DFT results

We ran r²SCAN on rhombohedral Ga3AlP2Sb2 (space group R3m, No. 160) (under uniaxial strain of +2.4% in the [11-20] direction) and found that its strain energy E_s is 3.804 meV per atom and its axial stress under uniaxial loading (tensile positive) is 2.166 GPa.

When ZrGe2O6 (space group P-31m) (+2.25% shear strain between [11-20] and [0001]) is calculated with PBEsol, the strain energy E_s is 2.398 meV per atom and the shear stress τ is 3.269 GPa.

When double perovskite Sr2AlNbO6 (ε_biax = +2% in the (001) plane) is calculated with MACE-MPA-0 (machine-learned potential), the strain energy E_s is 8.549 meV per atom and the average in-plane normal stress (+ tensile, − compressive) is 5.381 GPa.

We ran PET-MAD-S 1.6 (machine-learned potential) on cubic Li-Zr-Cu compound LiZrCu4 (space group F-43m, No. 216) ([110]–[001] shear strain: +3%) and found that its strain energy E_s is 2.425 meV per atom and its shear stress τ is 1.919 GPa.

When L21 Co2FeAl (under uniaxial strain of -3.6% in the [001] direction) is calculated with EAM (force field), the strain energy E_s is 5.300 meV per atom and the axial stress under uniaxial loading (tensile positive) is -3.818 GPa.

We ran GFN1-xTB (tight binding) on tetragonal Ge5Si (space group I-4m2, No. 119) (ε_biax = +0.8% in the (001) plane) and found that its strain energy E_s is 1.020 meV per atom and its average in-plane normal stress (+ tensile, − compressive) is 0.854 GPa.

We ran vdW-DF2 on LaY2LuO6 (space group P3m1) (-1.5% biaxial strain in the (0001) plane, other dimensions held) (remark: doubtful: the cell isn't fully relaxed) and found that its strain energy E_s is 7.533 meV per atom and its average in-plane normal stress (+ tensile, − compressive) is -5.350 GPa.

When trigonal TaNbSi2C4 (space group P3m1, No. 156) (ε_biax = -3% in the (10-10) plane) is calculated with HSE12s, the strain energy E_s is 33.12 meV per atom and the average in-plane normal stress (+ tensile, − compressive) is -15.24 GPa.

When Ruddlesden–Popper Sr4Ti3O10 (ε_biax = +1.6% in the (110) plane) is calculated with PBEsol, the strain energy E_s is 6.185 meV per atom and the average in-plane normal stress (+ tensile, − compressive) is 4.835 GPa.

When tetragonal SiSe2 (space group I-42d, No. 122) (ε_biax = +1.2% in the (001) plane) is calculated with WC, the strain energy E_s is 0.229 meV per atom and the average in-plane normal stress (+ tensile, − compressive) is 0.207 GPa.

We ran PBEsol on tetragonal yttrium scandium indium nitride (Y2ScInN4) (space group P4/mmm, No. 123) (ε_biax = -1.5% in the (001) plane) and found that its strain energy E_s is 7.346 meV per atom and its average in-plane normal stress (+ tensile, − compressive) is -6.171 GPa.

We ran PET-MAD-S 1.6 (machine-learned potential) on GaAl2As3 (space group P3m1) (+2% biaxial strain in the (10-10) plane) and found that its strain energy E_s is 7.972 meV per atom and its average in-plane normal stress (+ tensile, − compressive) is 2.684 GPa.

When SrSiO3 (space group Pm-3m) (+3% uniaxial strain along [110], other dimensions held) is calculated with r²SCAN, the strain energy E_s is 12.47 meV per atom and the axial stress under uniaxial loading (tensile positive) is 13.46 GPa.

When tetragonal B2NP (space group I-42d, No. 122) (under uniaxial strain of -1% in the [100] direction) is calculated with PET-OMAD-S (machine-learned potential), the strain energy E_s is 1.195 meV per atom and the axial stress under uniaxial loading (tensile positive) is -4.354 GPa.

When monoclinic ordered Sn0.5Ge0.5Se2 (space group C2/m, No. 12) (ε_biax = -0.75% in the (100) plane) is calculated with rVV10, the strain energy E_s is 0.885 meV per atom and the average in-plane normal stress (+ tensile, − compressive) is -0.700 GPa.

When orthorhombic HZnOF (space group Pnma, No. 62) ([100]–[010] shear strain: +3%) is calculated with LDA, the strain energy E_s is 0.862 meV per atom and the shear stress τ is 1.026 GPa.

We ran LDA on monoclinic K3GeSe3 (space group C2/m, No. 12) ((010) plane strained biaxially by -3.6%, remaining dimensions unchanged) and found that its strain energy E_s is 16.06 meV per atom and its average in-plane normal stress (+ tensile, − compressive) is -2.725 GPa.

We ran SevenNet-l3i5 (machine-learned potential) on CdAl4As4S (space group R3m) (+0.5% biaxial strain in the (10-10) plane) and found that its strain energy E_s is 0.411 meV per atom and its average in-plane normal stress (+ tensile, − compressive) is 0.545 GPa.

When cubic calcium fluoride (CaF2) (space group Fm-3m, No. 225) (+2% strain along [110], no Poisson relaxation) is calculated with WC, the strain energy E_s is 2.161 meV per atom and the axial stress under uniaxial loading (tensile positive) is 2.610 GPa.

When tetragonal LiHg2BSe4 (space group I-4, No. 82) (ε_biax = -1.5% in the (001) plane) is calculated with optB88-vdW, the strain energy E_s is 1.986 meV per atom and the average in-plane normal stress (+ tensile, − compressive) is -0.909 GPa.

We ran r²SCAN on trigonal HfTi2SiC4 (space group P3m1, No. 156) (ε_biax = +1.6% in the (0001) plane) and found that its strain energy E_s is 5.260 meV per atom and its average in-plane normal stress (+ tensile, − compressive) is 3.960 GPa.

When triclinic W-Nb-Mo compound W8NbMo (space group P-1, No. 2) (ε_biax = -1.5% in the (001) plane) is calculated with PBEsol, the strain energy E_s is 12.09 meV per atom and the average in-plane normal stress (+ tensile, − compressive) is -8.493 GPa.

We ran SevenNet-0 (machine-learned potential) on orthorhombic Sn2Ge4SiC (space group Fmm2, No. 42) (under uniaxial strain of +0.8% in the [001] direction) (remark: doubtful: it relaxed to a cell whose proportions differ from the given one's by over 8%) and found that its strain energy E_s is 0.191 meV per atom and its axial stress under uniaxial loading (tensile positive) is 0.330 GPa.

When rhombohedral aluminum telluride (AlTe) (space group R-3m, No. 166) (ε_biax = +1.5% in the (0001) plane) is calculated with PBEsol+D3, the strain energy E_s is 3.071 meV per atom and the average in-plane normal stress (+ tensile, − compressive) is 1.165 GPa.